ωB97X-D3(BJ) predicts that gaseous Si(OCH3)2(CH2CH2CH3)(OSi(OH)(OSiH3)2) has a dipole moment μ of 2.02 D.
r²SCAN predicts that t-HfO₂:Sc (P42/nmc) with 12.5% Sc on the cation sublattice and 3.12% charge-compensating V_O on the O sublattice (lattice-matched to the polar phase's (001) plane under -2% biaxial strain, own minimum-energy orientation, cation disorder from a single Hf₂₈Sc₄O₆₂ SQS) (remark: not checked against measurements; the tetragonal cell is distorted, and is tetragonal only on average) has a shortest lattice parameter of the pseudocubic cell of 4.940 angstrom, a middle pseudocubic lattice parameter of 5.116 angstrom and a longest cell edge in the pseudocubic setting of 5.178 angstrom.
PBE0-D3(BJ)//ωB97X-D3(BJ) predicts that e + IrCl₂(NH₂) → Cl + IrCl(NH₂)+ + 2e (dissociative ionization, gas phase) (remark: not checked against measurements) has a 0 K thermochemical limit for the reaction of 11.90 eV.
HSE06 on r²SCAN geometries gives a Zn atom (neighbours O at 1.84, 1.87 and 1.96 Å; nearest metal Ga at 3.05 Å; 2.42 Å from the defect) at an O vacancy (charge +2; the missing O was bonded to 2 In and 1 Zn; nearest metals In at 1.9 Å, In at 2.3 Å, Zn at 2.4 Å, Ga at 3.4 Å and Ga at 3.5 Å) in amorphous InGaZnO₄ (remark: such values missed their lab check; a learned potential made the glass; includes a lasting rearrangement of the glass) a ⁶⁷Zn quadrupole coupling C_Q (eQV_zz/h) of 52.8 MHz and an EFG asymmetry parameter η of 0.42.
rev-vdW-DF2//r²SCAN+rVV10 gives an inhibitor layer of (dimethylamino)trimethylsilane (bound by SiMe3(NMe2) → SiC5H14N* + ½ H2) on bare Ru(0001) surface (A = 1.57 nm² per cell) (remark: r2SCAN+rVV10 missed its lab check on layers' densities and losses) a full-layer coverage, until sites run out or further molecules gain over 1.1 eV less than the first of 1.9 molecules per nm².
r²SCAN-D4//ωB97X-D3(BJ) gives gaseous VI3 (name: vanadium triiodide) (remark: not checked against measurements; probably a little low, as the bonds to iodine come out too short) a vertical first electron affinity of 2.63 eV and a VDE (anion) of 3.27 eV.
one-shot HSE06 on r²SCAN+rVV10 orbitals and geometries gives a freestanding (010)-oriented nonpolar Pbcn ZrO₂ thin film with a thickness of 8 cation layers (Miller indices referred to a 5.0 × 5.6 × 5.2 Å cell, clean surface) (remark: not checked against measurements; the Pbcn crystal isn't quite a minimum; the film left that phase as it relaxed, and what it became depends on the search; the k-mesh can miss a band edge) an ionisation energy (mean of both faces) of 8.27 eV, an average electron affinity (EA) of the top and bottom surfaces of 3.08 eV and a theoretical bandgap (counting any surface states) of 5.19 eV.
PBEsol gives Ag_Au in Au (remark: this method missed its lab check) a ΔE^f (hydrostatic, ΔV/V0 = -1.5%) of -9 meV, a ΔE^f (hydrostatic, ΔV/V0 = +1.5%) of 7 meV, an E_f(ε) − E_f(0) for biaxial strain ε = -2% in the (111) plane of -4 meV, an E_f(ε) − E_f(0) for biaxial strain ε = +2% in the (111) plane of 10 meV, a change in defect formation energy at -1% strain under uniaxial stress along [100] of 0 meV and a change in defect formation energy at +1% strain under uniaxial stress along [100] of 0 meV.
PBEsol predicts that Y/Nb co-doped tetragonal ZrO₂ (P42/nmc) with 3.12% Y and 3.12% Nb on the cation sites (cell and ions relaxed to zero stress, single Zr₃₀YNbO₆₄ SQS cell) (remark: not checked against measurements) has a ⟨ε∞⟩ of 5.59.
HSE06-D3(BJ) on r²SCAN+rVV10 geometries predicts that one HF molecule on free-standing nanoporous graphene (one C6 ring removed, 6 edge atoms each passivated by one H) (remark: r2SCAN+rVV10 missed its lab check on the few such cases measured) has an E(physisorbed system) − E(clean surface) − E(free adsorbate) of -0.171 eV.
RPBE//r²SCAN+rVV10 gives the etch step (*O)3SiF + HF(g) + H2O(g) → (*O)2SiF2 + *OH + H2O(g) (HF breaking the Si-O back bond, with H2O as the proton's relay) on amorphous SiO₂ with an OH coverage of 4.1 nm⁻² (Si site with initial d(Si–F) = 1.58 Å and d(Si–O) = 1.60, 1.61, 1.63 Å, 1.45 nm² supercell) (remark: r2SCAN+rVV10 missed its lab check on barriers; one patch of a glass that a learned potential made; one site of one small amorphous model; the reference surface relaxed to a lower form; the surface is metastable, as it has a lower form) an intrinsic barrier from the adsorbed state of 0.96 eV, a transition-state energy relative to the separated reactants of 0.53 eV and a reverse reaction barrier with the products still adsorbed of 2.02 eV.
rev-vdW-DF2//r²SCAN+rVV10 gives the reaction [C4H10N]* + MoO2Cl2 → Cl* + [C4H10N]MoO2Cl at a full inhibitor layer of butylamine (bound by BuNH2 + OH* → C4H10N* + H2O; 3.6 per nm²) on amorphous Al₂O₃ with 7.2 OH/nm² (A = 1.11 nm² per cell) (remark: not checked against measurements; from a constrained structure, not a true saddle; one patch of a glass that a learned potential made; the slab has a lower form) a transition-state energy relative to the separated reactants of 0.74 eV and a transition-state energy relative to the adsorbed state of 1.50 eV.
RPBE//rev-vdW-DF2 predicts that CO on O-precovered Rh(211) (7.5 O/nm²) (in-plane cell area 1.07 nm²) (remark: the same calculation in rev-vdW-DF2 missed its lab check on clean surfaces) has an adsorption energy (negative values indicate binding) of -1.21 eV and a shift in adsorption energy vs. the clean surface (positive if weaker) of 0.54 eV.
r²SCAN gives H interstitial in amorphous In-W-O (In:W = 14:1) (charge -1, H bonded to an O whose In neighbours lie at 2.09 and 2.24 Å, next O at 1.98 Å from the H) (remark: a learned potential made the glass; this method's wavenumbers just missed their lab check) a harmonic ν(O-H) of 3518 cm^-1, an O–H distance of 0.976 angstrom and a net atomic charge of H from Bader analysis of 0.62 e.
optB86b-vdW on r²SCAN geometries predicts that neutral V_C in WC in P6̄m2 (remark: not checked against measurements) has a formation energy referenced to diamond of 2.65 eV.
r²SCAN+rVV10 predicts that SiMe2(NMe2)2 adsorbed on amorphous Si3N4 with 4.3 NH2 and 4.3 NH per nm² (0.86 intact molecules per nm²) (remark: not checked against measurements; one small patch, and a learned potential made the glass; the surface is metastable, as it has a lower form) has an E_ads (negative for stable adsorption) of -0.75 eV.
r²SCAN ΔSCF predicts that an O atom (neighbours Zn at 1.93 Å (which has 4 O), Zn at 1.95 Å (5 O), In at 2.08 Å (5 O); 2.64 Å from the defect) at interstitial H (charge -1; as H on metal; nearest metals In at 1.8 Å, In at 1.9 Å, Zn at 3.1 Å, In at 3.3 Å and Ga at 3.3 Å) in amorphous multicomponent oxide with In, Ga and Zn cations in a mole ratio of 4:1:1 (remark: not checked against measurements; a learned potential made the glass; usually not the lowest form at this charge; without the cell's charged background, about 0.2 eV higher per unit of positive charge) has an O 1s chemical shift in binding energy, referenced to the average of all O sites in the defect-free film of -1.00 eV.
HSE06 on r²SCAN geometries predicts that Ag interstitial migration in Nb₂N in P3̄1m (remark: not checked against measurements; a hybrid on so coarse a k-mesh is unreliable in a metal) has a migration energy in the (001) plane of 1.69 eV.
r²SCAN + spin-orbit coupling + Boltzmann transport with a constant mean free path gives Cu₅Sn₂S₇ in C2 (r2SCAN-relaxed structure, b < c < a) (remark: the same calculation in r2SCAN missed its lab check) an apparent Hall density at T = 295 K based on the magnitude of the average RH of 0.517 ×10²² cm⁻³ and a Hall mobility per nanometre of carrier mean free path (T = 295 K) of 3.27 cm2/V·s.
LAK on r²SCAN geometries gives an O atom (bonded to 2 In and 1 Ga at 1.90 to 2.17 Å) in amorphous In-Ga-Zn oxide (In:Ga:Zn = 10:1:1) (defect-free, quenched sample 2) (remark: such values missed their lab check; a learned potential made the glass) a ¹⁷O quadrupole coupling constant (C_Q) of 4.16 MHz.
RPBE on PBEsol geometries predicts that Mo-site Rh impurity at the mixed dislocation (b = 1/2⟨111⟩, character angle 71°) in Mo in Im3̄m (b = 1/2⟨111⟩, line direction ⟨111⟩, slip plane (110), defect spacing of 8.1 Å along the line) (remark: the same calculation in r2SCAN missed its lab check in other metals) has a dislocation binding energy Eb (Eb > 0 means attraction) of 0.85 eV.
r²SCAN+rVV10 predicts that polar o-ZrO₂ with 6.25% of the cations replaced by Mg and 3.12% of the O sites left vacant as compensation (σ = 0, Zr₃₀Mg₂O₆₂ SQS (one configuration), homogeneous P reversal through Pbcm, O anions traversing the metal planes) (remark: not checked against measurements) has a switching barrier Eb of 134.4 meV per formula unit, an energy offset of the reversed-polarization state from the starting state, without dopant migration of 20.5 meV per formula unit and a spontaneous polarisation along c, taken as half the switched charge of 71.8 μC/cm².
LDA predicts that a 5-layer stack of WS2 in AbA BcB AbA BcB CbC stacking (stacking listed bottom to top, anions in uppercase) (remark: not checked against measurements) has a separation of the closest atomic planes of layers 1 and 2 (numbered bottom to top) of 2.936 angstrom, a separation of the closest atomic planes of layers 2 and 3 (numbered bottom to top) of 2.942 angstrom, a separation of the closest atomic planes of layers 3 and 4 (numbered bottom to top) of 2.942 angstrom and a separation of the closest atomic planes of layers 4 and 5 (numbered bottom to top) of 2.948 angstrom.
PBEsol predicts that the band of the symmetric C-H stretch of CH3 bonded to N (3 modes per cell) at the reacting site after the step Si-H* + Hf(NEtMe)4 → Si-Hf(NEtMe)3* + HNEtMe on Si(100)-(2×1) with the dangling bond of each dimer atom saturated by H (in-plane cell area of 1.2 nm²) (remark: not checked against measurements; the product may have lower forms) has an out-of-plane IR intensity per cell of 8.4 km/mol.
r²SCAN ΔSCF gives a Zn atom (neighbours O at 1.88, 1.89 and 1.96 Å; nearest metal Ga at 2.89 Å; 3.06 Å from the defect) at an O vacancy (charge +2; the missing O was bonded to 2 Ga and 2 Zn; nearest metals Ga at 2.5 Å, Zn at 2.6 Å, Zn at 3.0 Å, Ga at 3.1 Å and Zn at 3.1 Å) in amorphous Ga-Zn-O with Ga:Zn = 1:1 (remark: not checked against measurements; a learned potential made the glass; without the cell's charged background, about 0.2 eV higher per unit of positive charge) a Zn 2p chemical shift in binding energy, referenced to the average of all Zn sites in the defect-free film of 1.19 eV.
r²SCAN gives a Ga atom (bonded to 4 O; 3.36 Å from the defect) at interstitial H (charge -1; as H on metal; nearest metals Ga at 1.5 Å, Ga at 2.9 Å, Ga at 2.9 Å, Ga at 3.0 Å and Ga at 3.3 Å) in amorphous Ga₂O₃ (remark: such values missed their lab check; a learned potential made the glass; usually not the lowest form at this charge; the sign means little, as η is near 1) a nuclear quadrupole coupling constant C_Q of ⁷¹Ga of 29.3 MHz and an EFG asymmetry parameter η of 0.90.
HSE06-D3(BJ)//r²SCAN+rVV10 predicts that the reaction H2(g) + Cl* → H* + HCl(g) (exchange with a surface group; the two bonds swap partners) at a surface Ge atom on Ge(110)-Cl surface (A = 1.36 nm² per surface cell) (remark: not checked against measurements; includes the strain of a crowded layer) has an adsorption energy before reaction (negative if bound) of -0.01 eV, an E_rxn (separated products vs. separated reactants) of 0.16 eV, a reaction energy from separated reactants to adsorbed products, before desorption of -0.05 eV and a product desorption energy of 0.20 eV.
r²SCAN-D4//ωB97X-D3(BJ) gives the gas-phase dissociative ionization e⁻ + Rh(hfac)(CO) → Rh(hfac) + CO⁺ + 2 e⁻ (hfac: hexafluoroacetylacetonato) (remark: not checked against measurements; a ground state's spin is unsure) a 0 K thermochemical limit for the reaction of 16.40 eV.
ωB97M-V without VV10//ωB97X-D3(BJ) gives gaseous MoF5(NHMe) (name: pentafluoro(methylamido)molybdenum) a μ of 5.19 D.
r²SCAN predicts that ZnO (wurtzite), Be content 8.33% of cation sites ((0001) thin film under -2% biaxial strain, one quasirandom Zn₄₄Be₄O₄₈ supercell) (remark: not checked against measurements) has a k_t² of 4.2 %.
CCSD(T)//ωB97X-D3(BJ) predicts that the gas-phase dissociative ionization e⁻ + GeH2(SMe2) → GeH2⁺ (as loosely held pieces) + Me2S + 2 e⁻ (remark: not checked against measurements) has a 0 K thermochemical limit for the reaction of 9.84 eV.
ωB97M-V//ωB97X-D3(BJ) predicts that gaseous B(CH2SiMe3)Cl (name: chloro(trimethylsilylmethyl)boron) (remark: not checked against measurements) has an adiabatic ionization energy of 5.91 eV.